With r²SCAN, we obtain for an O atom (bonded to 4 Zn; 2.79 Å from the defect) at two interstitial H from a split H2 (charge 0; as one H on metal and a hydroxyl; the metals nearest to either H are Zn at 1.6 Å, Zn at 2.4 Å, Zn at 2.5 Å, In at 2.6 Å and In at 2.7 Å) in amorphous In-Zn oxide (In:Zn = 1:5) (remark: not checked against measurements; a learned potential made the glass; includes a lasting rearrangement of the glass; with the core hole its sign may differ) an initial-state O 1s binding-energy shift (relative to its element's mean in the defect-free film) of 0.35 eV and an initial-state O 1s binding-energy shift (relative to the same atom without the defect) of 0.21 eV.
With r²SCAN, we obtain for an O atom (bonded to 1 Ga and 2 Zn; 3.23 Å from the defect) at an O vacancy holding one H (charge -1; as H on metal; the missing O was bonded to 1 Ga and 2 Zn; nearest metals Zn at 1.6 Å, Ga at 1.7 Å, Zn at 2.1 Å, Zn at 3.2 Å and Ga at 3.3 Å) in a-InGaZnO (In:Ga:Zn = 1:1:2) (remark: not checked against measurements; a learned potential made the glass; it may ionize in a larger cell; metals trap two of the electrons, and in HSE06 such forms are almost never as stable as charge +1; without the cell's charged background, about 0.2 eV higher per unit of positive charge; with the core hole its sign may differ) an initial-state O 1s binding-energy shift (relative to its element's mean in the defect-free film) of -0.14 eV and an initial-state O 1s binding-energy shift (relative to the same atom without the defect) of 0.07 eV.
With r²SCAN, we obtain for an O atom (bonded to 3 Ga; 3.15 Å from the defect) at interstitial H (charge +1; as a hydroxyl; nearest metals Ga at 2.4 Å, Ga at 2.5 Å, Ga at 2.5 Å, Zn at 3.0 Å and Ga at 3.1 Å) in amorphous Ga-Zn oxide (Ga:Zn = 5:1) (remark: not checked against measurements; a learned potential made the glass; without the cell's charged background, about 0.2 eV higher per unit of positive charge; with the core hole its sign may differ) an initial-state O 1s binding-energy shift (relative to its element's mean in the defect-free film) of 0.78 eV and an initial-state O 1s binding-energy shift (relative to the same atom without the defect) of 0.27 eV.
With r²SCAN, we obtain for an O atom (bonded to 1 Ga and 3 Zn; 3.53 Å from the defect) at an O vacancy (charge +2; the missing O was bonded to 1 Ga and 2 Zn; nearest metals Ga at 2.4 Å, Zn at 2.7 Å, Zn at 2.7 Å, Zn at 2.7 Å and Zn at 2.8 Å) in amorphous Ga-Zn mixed oxide with a molar Ga-to-Zn ratio of 1:5 (remark: not checked against measurements; a learned potential made the glass; without the cell's charged background, about 0.2 eV higher per unit of positive charge; with the core hole its sign may differ) an initial-state O 1s binding-energy shift (relative to its element's mean in the defect-free film) of 0.45 eV and an initial-state O 1s binding-energy shift (relative to the same atom without the defect) of -0.12 eV.
Calculations on an O atom (bonded to 2 In and 1 Zn; 2.74 Å from the defect) at interstitial H (charge +1; as a hydroxyl; nearest metals In at 2.5 Å, In at 2.5 Å, In at 2.6 Å, In at 2.7 Å and In at 3.5 Å) in amorphous In-Zn mixed oxide with a molar In-to-Zn ratio of 1:2 with r²SCAN (remark: not checked against measurements; a learned potential made the glass; includes a lasting rearrangement of the glass; without the cell's charged background, about 0.2 eV higher per unit of positive charge; with the core hole its sign may differ) yield an initial-state O 1s binding-energy shift (relative to its element's mean in the defect-free film) of -0.31 eV and an initial-state O 1s binding-energy shift (relative to the same atom without the defect) of 0.21 eV.
Calculations on an O atom (bonded to 1 In, 1 Ga and 1 Zn; 3.55 Å from the defect) at an O vacancy (charge +2; the missing O was bonded to 1 In, 1 Ga and 2 Zn; nearest metals Ga at 2.5 Å, In at 2.6 Å, Zn at 2.6 Å, Zn at 3.4 Å and Ga at 3.5 Å) in a-InGaZnO (In:Ga:Zn = 1:2:1) with r²SCAN (remark: not checked against measurements; a learned potential made the glass; without the cell's charged background, about 0.2 eV higher per unit of positive charge; with the core hole its sign may differ) yield an initial-state O 1s binding-energy shift (relative to its element's mean in the defect-free film) of 0.53 eV and an initial-state O 1s binding-energy shift (relative to the same atom without the defect) of 0.46 eV.
Calculations on an O atom (bonded to 3 In; to 3 In and 1 Ga without the defect; 2.73 Å from the defect) at an O vacancy holding one H (charge -1; as H on metal; the missing O was bonded to 1 In and 2 Ga; nearest metals Ga at 1.6 Å, In at 1.7 Å, Ga at 2.1 Å, In at 3.5 Å and In at 3.6 Å) in amorphous In-Ga-Zn oxide (In:Ga:Zn = 4:1:1) with r²SCAN (remark: not checked against measurements; a learned potential made the glass; it may ionize in a larger cell; metals trap two of the electrons, and in HSE06 such forms are almost never as stable as charge +1; without the cell's charged background, about 0.2 eV higher per unit of positive charge; with the core hole its sign may differ) yield an initial-state O 1s binding-energy shift (relative to its element's mean in the defect-free film) of -0.44 eV and an initial-state O 1s binding-energy shift (relative to the same atom without the defect) of -0.19 eV.
Calculations on an O atom (bonded to 2 In and 2 Zn; 2.54 Å from the defect) at two interstitial H from a split H2 (charge 0; as one H on metal and a hydroxyl; the metals nearest to either H are Zn at 1.7 Å, Zn at 1.8 Å, Zn at 2.2 Å, In at 2.6 Å and In at 2.8 Å) in a-InGaZnO (In:Ga:Zn = 2:1:3) with r²SCAN (remark: not checked against measurements; a learned potential made the glass; with the core hole its sign may differ) yield an initial-state O 1s binding-energy shift (relative to its element's mean in the defect-free film) of 0.28 eV and an initial-state O 1s binding-energy shift (relative to the same atom without the defect) of 0.02 eV.